DFT results

r2SCAN+rVV10 predicts that 3-atom Au cluster on the clean buckled-dimer Si(100)-p(2×2) surface (remark: this method missed its lab check; reactions weren't searched for, so a lower one may exist) has a relative energy of the surface-bond-cleaving geometry versus the lowest-lying intact geometry of -0.07 eV.

optB88-vdW on rev-vdW-DF2 geometries gives an ordered monolayer of the phosphonic acid C12H27O3P (R-PO(OH)2 → RPO3H* + ½ H2, R = dodecyl) on bare Cu(111) (4.55 molecules per nm², 1 per cell) (remark: not checked against measurements) a per-molecule reaction energy ΔE_r (from the uncoated surface and gaseous reactant, ΔE_r < 0 favorable) of -2.80 eV.

rev-vdW-DF2 with HSE06 band edges gives iodine replacing germanium (I(Ge)) in zinc-blende GeSi (Δμ_i = 0 for all elements, relative to the elemental phases) (remark: not checked against measurements) a defect formation enthalpy with the Fermi energy at midgap of 3.72 eV and a preferred defect charge q with the electron chemical potential at mid-gap of 1 e.

r2SCAN+rVV10 predicts that a Cl atom (bonded to Hf; accepting an H bond from O; Cl-Hf 2.50 Å) of intact adsorbed HfCl4 on Al2O3 (amorphous, 7.2 surface OH per nm²) (adsorption density 0.90 nm⁻²) (remark: one small patch, and a learned potential made the glass; the surface is metastable, as it has a lower form; a bond of the surface opens) has a length of the hydrogen bond accepted from oxygen, measured between H and the acceptor of 2.20 Å and a z − z(top heavy atom of the adsorbate-free surface) of 0.0 Å.

RPBE gives B at the Rh Σ3 (111)[1-10] symmetric tilt GB (fcc) (one impurity atom per 0.75 nm²) (remark: only its sign in r2SCAN was checked against measurements) a Rice-Wang strengthening energy per solute atom (positive = strengthening, negative = embrittling), solute in its most stable site on either fracture surface of -0.26 eV.

HSE06 hybrid DFT gives fluorine replacing oxygen next to a zinc vacancy (F(O)–V(Zn)) in zincite (zinc oxide) (ground-state configuration in each charge state) (remark: not checked against measurements) an acceptor ionization energy (0/-1) of 0.79 eV, a linear pressure coefficient of ε(0/-1) − E_VBM of -11 meV/GPa and a pressure coefficient of E_C − ε(0/-1) of 27 meV/GPa.

PBE0-D3(BJ)//ωB97X-D3(BJ) gives gaseous NiO (name: nickel monoxide) (remark: not checked against measurements; the double hybrid and the other functionals disagree) an ionization energy without geometry relaxation of 9.09 eV.

HSE06 on r2SCAN+rVV10 geometries predicts that a free-standing (011) film of 8 cation layers cut from polar orthorhombic (Pca21) ZrO2 (polar axis c, in-plane lattice relaxed, with areas as cut, bare, faces named by its polarization as cut) (remark: not checked against measurements) has an energy of the parent bulk crystal relative to the bulk monoclinic (P21/c) phase of 62.7 meV per cation.

r2SCAN on HSE06 geometries gives Si on Hf's site next to a vacancy of O in monoclinic HfO2 (P21/c) (charge +1, spin 1/2, on the O site with 3 Hf at a mean 2.08 Å, about C1 symmetry, nucleus: Hf with 7 O at 2.02 to 2.36 Å, 3.46 Å from the atom with the most spin) (remark: this charge is never the stable one) a spin-up minus spin-down electron count in the atom's Voronoi cell of 0.004 electrons.

HSE06 hybrid DFT predicts that V(Ga)-mediated Ti(Ga) diffusion in zinc-blende gallium arsenide (path: the lowest for long-range travel, charge -2) has a migration energy barrier of 1.86 eV.

r2SCAN meta-GGA predicts that an In atom (with a share of the trapped electrons; neighbours O at 2.10, 2.23, 2.36 and 2.37 Å; nearest metal Zn at 2.81 Å; 5.36 Å from the defect) at interstitial H (charge -1; as a hydroxyl; nearest metals Ga at 2.5 Å, Ga at 2.6 Å, Zn at 2.7 Å, Zn at 2.7 Å and Zn at 3.0 Å) in a-InGaZnO (In:Ga:Zn = 2:1:2) (remark: a learned potential made the glass; it may ionize in a larger cell; metals trap two of the electrons, and in HSE06 such forms are almost never as stable as charge +1; includes a lasting rearrangement of the glass) has a s-electron gain inside the atomic sphere vs. the same atom with no defect of 0.18.

r2SCAN+rVV10 predicts that tetragonal (P42/nmc) Hf0.75Zr0.25O2 with Ba on 3.12% of the cation sites and compensating vacancies on 1.56% of the O sites (stress-free, one quasi-random Hf23Zr8BaO63 cell) (remark: not checked against measurements; the tetragonal cell is distorted, and is tetragonal only on average) has an ε_∞ (mean) of 4.83.

ωB97M-V/SMD//B3LYP-D4 predicts that hydrolytic cleavage of the boron–nitrogen bond of the SiBN model compound B(OH)2-NHSiH3 by H2O in an aqueous medium (microsolvated by 3 additional waters, in pure water, associative channel) (remark: this method missed its lab check; in ωB97M-V/SMD it lies below a neighboring minimum, so is no barrier from that side) has a Gibbs free energy of the first transition state (B-O bond formation) relative to the separated reactants at 25 °C of 65.6 kJ/mol.

r2SCAN meta-GGA predicts that H_O in a-InGaZnO4 (cooling rate 3 K/ps) (q = +1, d(H–In) = 1.83 Å, 1.97 Å, d_min(H···O) = 2.67 Å) (remark: a learned potential made the glass; this method's wavenumbers just missed their lab check) has a highest H vibrational frequency in the harmonic approximation of 1510 cm⁻¹ and a q_Bader(H) of -0.43 e.

B2GP-PLYP-D3(BJ)//ωB97X-D3(BJ) gives the gas-phase dissociative ionization e⁻ + AlH2(NEt2) → AlH(NEt2)⁺ + H + 2 e⁻ (remark: not checked against measurements) a reaction threshold energy from thermochemistry at 0 K of 9.64 eV.

transition-state theory on HSE06-D3(BJ)//r2SCAN+rVV10 with a CCSD(T) cluster correction predicts that the etch step (*O)2Si(OH)2 + HCOOH(g) → (*O)Si(OCHO)(OH)2 + *OH (HCOOH breaking the Si-O back bond; once the site has reacted with 1 H2O) on OH-functionalized amorphous SiO2 at 4.1 OH/nm² (reacting Si initially has O nearest neighbors at 1.61, 1.63, 1.63 and 1.63 Å and loses its bond to the one at 1.63 Å, 1.45 nm² cell) (remark: r2SCAN+rVV10 missed its lab check on barriers; one patch of a glass that a learned potential made; one site of one small amorphous model; the surface is metastable, as it has a lower form) has a log base 10 of the number of barrier crossings per second per open site from the gas at 250 °C and 1 Torr of -6.4, a log base 10 of the number of barrier crossings per second per open site from the gas at 600 °C and 1 Torr of -3.4, a log10 of the forward rate constant (s⁻¹) at 25 °C, starting from the adsorbed reactant of -13.1, a log10 of the forward rate constant (s⁻¹) at 250 °C, starting from the adsorbed reactant of -2.3 and a log10 of the forward rate constant (s⁻¹) at 600 °C, starting from the adsorbed reactant of 3.5.